Computed values

| Crystal | Symmetry | Case | Functional | Remark | Result |
|---|---|---|---|---|---|
| pristine Mo(110) | - | reaction MoOCl4 → MoOCl3* + Cl* at a full inhibitor layer of aniline (bound by aniline → C6H6N* + ½ H2; 2.6 per nm²), less one molecule per cell,, 1.54 nm² cell, gas at 10 Pa | transition-state theory on optB88-vdW//r2SCAN+rVV10 | not checked against measurements; its electronic state is in doubt; the product can fall back, so it assumes a further step that takes 1 s; with estimated vibrations | lg(r$_{net}$ / s⁻¹) per site, competing pathways excluded, T = 250 °C 2.6; lg(r$_{net}$ / s⁻¹) per site, competing pathways excluded, T = 400 °C 2.1; lg(r$_{net}$ / s⁻¹) per site, competing pathways excluded, T = 550 °C 1.7 |
| low-density a-InGaZnO$_4$ model with ρ = 5.24 g·cm⁻³ | - | O atom (bonded to 2 In and 2 Ga; to 1 In and 2 Ga without the defect; 2.61 Å from the defect) at interstitial H (charge -1; as H on metal; nearest metals Ga at 1.5 Å, Zn at 2.7 Å, Ga at 2.8 Å, Ga at 3.0 Å and In at 3.0 Å) | LAK on r2SCAN geometries | such values missed their lab check; a learned potential made the glass; usually not the lowest form at this charge | C_Q (e²qQ/h) of ¹⁷O -2.28 MHz |
| quartz (O$_2$Si) | P3$_2$21 | Sn$_{\mathrm{Si}}$-F$_{\mathrm{i}}$ associate, charge 0, spin 1/2, about C1 symmetry, nucleus: O with 1 Si at 1.68 Å and 1 Sn at 2.07 Å, with the most spin | r2SCAN on HSE06 geometries | HSE06, which gave the structure, may spread the hole too far | ¹⁷O quadrupole coupling constant -9.55 MHz; Voronoi atomic spin population ρ 0.676 electrons |
| aqueous half-reaction [MoOF5]⁻ + H⁺ + e⁻ ⇌ [MoF5(OH)]⁻ | - | - | ωB97M-V/C-PCM//B3LYP-D4 with no outer waters | the same calculation in ωB97M-V/SMD missed its lab check | standard redox potential (vs. SHE) 0.26 V |
| SiH$_3$* → SiH$_2$* + H* on the Sc/Si-terminated ScSi(010) surface (lattice constants c < a < b) | - | - | harmonic transition-state theory on r2SCAN+rVV10//rev-vdW-DF2 | the same calculation in rev-vdW-DF2 missed its lab check on barriers; the program warned about an electronic state | log₁₀(k_−1/s⁻¹), reverse step, per site with θ = 1 for each reacting adsorbate, T = 300 °C 8.9 |
| gas-phase reaction NbCl4(SH) → NbCl4 + SH | - | - | ωB97M(2)//PBE0-D3(BJ) | not checked against measurements | bond dissociation enthalpy (BDE) at 298 K 218.1 kJ/mol |
| diamond cubic Si | - | As$_{\mathrm{Si}}$-N$_{\mathrm{i}}$ associate, charge +1, spin 1/2, about C1 symmetry, nucleus: Si with 1 N at 1.74 Å and 3 Si at 2.29 to 2.63 Å, with the most spin | DD-PBE0 on HSE06 geometries | this charge is never the stable one | Voronoi atomic spin population ρ 0.377 electrons |
| TiN(111), with a full layer of F in the places of the next N | - | surface Ti atom (bonded to 6 N; 3.6 Å below the surface's top heavy atom; one of 12 alike) | r2SCAN+rVV10 | an idealized termination | Ti-N bond length (min) 2.11 Å; Ti-N bond length (max) 2.13 Å |